Computed values

crystal & space group & case & theory & remark & result \\
\hline
Zn4InGaO7 & P63/mmc & -2.4% biaxial strain in the (0001) plane & PBEsol & - & lowest q = 0 optical phonon frequency ν_opt (minus sign if imaginary) 23.74 cm^-1 \\
SrRuTeO6 & P312 & -0.8% uniaxial strain along [0001] & MACE-MPA-0+D3(BJ) (machine-learned potential) & - & lowest q = 0 optical phonon frequency ν_opt (minus sign if imaginary) 122.7 cm^-1 \\
PtO2 & P-3m1 & on the lattice of NiO2 & LDA+U & doubtful: it relaxed to a cell whose proportions differ from the given one's by over 8% & lowest q = 0 optical phonon frequency ν_opt (minus sign if imaginary) 607.6 cm^-1 \\
GaAl2P3 & Imm2 & +1% uniaxial strain along [100] & PBEsol & - & lowest q = 0 optical phonon frequency ν_opt (minus sign if imaginary) 111.9 cm^-1; ε∞ (isotropic average) 9.058; κl,avg (300 K) 38.50 W/m·K; isotopically pure lattice thermal conductivity κ_pure at 300 K, averaged over x, y and z 39.33 W/m·K; long-wavelength refractive index n∞ averaged over polarisation directions 3.010 \\
Ga2AlAsSb2 & P3m1 & - & HSE06 & - & lowest q = 0 optical phonon frequency ν_opt (minus sign if imaginary) 47.85 cm^-1 \\
Cs4Au2BiSb & Amm2 & - & r²SCAN & - & lowest q = 0 optical phonon frequency ν_opt (minus sign if imaginary) 21.70 cm^-1; ε∞ (isotropic average) 6.708; long-wavelength refractive index n∞ averaged over polarisation directions 2.590 \\
BaLa2Se3 & P-3m1 & +1.2% shear strain between [11-20] and [0001] & HSE06 & - & lowest q = 0 optical phonon frequency ν_opt (minus sign if imaginary) 69.47 cm^-1 \\
Sr2Mg2Ag2Si3Ge & C2 & - & r²SCAN & - & lowest q = 0 optical phonon frequency ν_opt (minus sign if imaginary) 80.02 cm^-1 \\
NbRu3 & P63/mmc & - & HSE06 & - & lowest q = 0 optical phonon frequency ν_opt (minus sign if imaginary) -56.27 cm^-1 \\
ordered Sc0.8Ga0.2N & C2/m & - & PET-OMat-S (machine-learned potential) & - & lowest q = 0 optical phonon frequency ν_opt (minus sign if imaginary) 102.0 cm^-1 \\
RbAgBr2 & R-3m & - & PBEsol & - & lowest q = 0 optical phonon frequency ν_opt (minus sign if imaginary) 57.12 cm^-1; ε∞ (isotropic average) 3.873; long-wavelength refractive index n∞ averaged over polarisation directions 1.968; refractive index difference ne − no -0.119 \\
TaTi3C4 & Pm-3m & - & MACE-MPA-0 (machine-learned potential) & - & lowest q = 0 optical phonon frequency ν_opt (minus sign if imaginary) 183.1 cm^-1 \\
Ge3S4Se2 & C2/m & - & rev-vdW-DF2 & - & lowest q = 0 optical phonon frequency ν_opt (minus sign if imaginary) 57.85 cm^-1 \\
AuGaTe2 & I-42d & - & AM05 & - & lowest q = 0 optical phonon frequency ν_opt (minus sign if imaginary) 20.97 cm^-1 \\
SrAu2Cd & R-3m & - & HSE06 & - & lowest q = 0 optical phonon frequency ν_opt (minus sign if imaginary) 54.19 cm^-1 \\
Pt5Ag & P4/mmm & - & r²SCAN & - & lowest q = 0 optical phonon frequency ν_opt (minus sign if imaginary) 43.25 cm^-1 \\
GaAl3SbAs3 & R3m & -3.6% uniaxial strain along [1-100] & GFN1-xTB (tight binding) & - & lowest q = 0 optical phonon frequency ν_opt (minus sign if imaginary) 18.35 cm^-1 \\
MgAg4Sn & F-43m & on the lattice of MgCu4Sn & r²SCAN & - & lowest q = 0 optical phonon frequency ν_opt (minus sign if imaginary) -105.5 cm^-1 \\
Pt6GaSb & Fm-3m & - & PBEsol & - & lowest q = 0 optical phonon frequency ν_opt (minus sign if imaginary) -53.29 cm^-1 \\
NiAl4 & R-3m & - & r²SCAN & - & lowest q = 0 optical phonon frequency ν_opt (minus sign if imaginary) 100.3 cm^-1 \\
Cu3Au-type HfIr3 & - & +2.25% shear strain between [001] and [110] & r²SCAN & - & lowest q = 0 optical phonon frequency ν_opt (minus sign if imaginary) 125.3 cm^-1 \\
Ga4NP2As & I-42m & +5.4% shear strain between [110] and [001] & PBEsol & - & lowest q = 0 optical phonon frequency ν_opt (minus sign if imaginary) 97.38 cm^-1 \\
Pb4SSe2Te & R3m & at 6 GPa & PBEsol & - & lowest q = 0 optical phonon frequency ν_opt (minus sign if imaginary) 47.85 cm^-1 \\
TaTe4 & P4/mcc & +2.25% shear strain between [110] and [001] & PET-OMat-S (machine-learned potential) & - & lowest q = 0 optical phonon frequency ν_opt (minus sign if imaginary) 64.14 cm^-1 \\